First-principles data

compound  functional  remark  barrier to cross the sheet from its most stable binding site [eV]
one vanadium atom on an unsupported 1T-PtS2 monolayer with two sulfur vacancies, one on each side, at the closest possible distance  r2SCAN+rVV10  not checked against measurements; may not be converged; the empty opening is metastable; a lower state that displaces an atom of the sheet isn't counted  0.58
one Ru atom on free-standing monolayer 1T-SnS2 with one S vacancy in the upper face  RPBE on r2SCAN+rVV10 geometries  not checked against measurements; a lower state that displaces an atom of the sheet isn't counted  2.35
Ti on free-standing pristine 1L 1H-WSe2 under +2% biaxial strain (tensile)  rev-vdW-DF2 on r2SCAN+rVV10 geometries  not checked against measurements; assumes that the spin changes freely; at its deepest site the atom has taken the place of one W, which it pushed off  1.52
lone zirconium adatom on suspended monolayer 1H-MoSe2 with a molybdenum monovacancy  rev-vdW-DF2 on r2SCAN+rVV10 geometries  not checked against measurements; leaving the opening costs more  6.24